Calculated properties

thermal ALD of Ni on an Ni(111) substrate with sequential NiCp2 and NH$_{3}$ exposures, NiCp2 first, doses: 10 Pa for 2 s then 100 Pa for 10 s, with 5 s purges by a mean-field microkinetic model on RPBE//rev-vdW-DF2 (worse than guessing on published processes) (remark: this model missed its lab check; the model has no sink for the precursor's carbon, so any that stays limits growth; saturation is unsure, as dense layers rebuild the surface; no growth of Ni; that may be false, as this functional puts deposition too far uphill) -> net growth per cycle (GPC) of Ni at 100 °C 0.00 atoms/nm², net growth per cycle (GPC) of Ni at 200 °C 0.00 atoms/nm², net growth per cycle (GPC) of Ni at 300 °C 0.00 atoms/nm², net growth per cycle (GPC) of Ni at 400 °C 0.00 atoms/nm²
thermal ALD of NiSi on Ni/Si-terminated NiSi(010) (axes b < a < c) from Ni(EtCp)2, then SiH2I2, doses: 10 Pa for 2 s then 100 Pa for 10 s, with 5 s purges by a mean-field microkinetic model on r2SCAN+rVV10//rev-vdW-DF2 (worse than guessing on published processes) (remark: this model missed its lab check; growth from the precursor alone may be false; the model has no sink for the precursor's carbon, so any that stays limits growth; some by-products' volatility is assumed; no growth of NiSi; that may be false, as this functional puts deposition too far uphill) -> net growth per cycle (GPC) of Ni at 100 °C 0.00 atoms/nm², net growth per cycle (GPC) of Si at 100 °C 0.00 atoms/nm²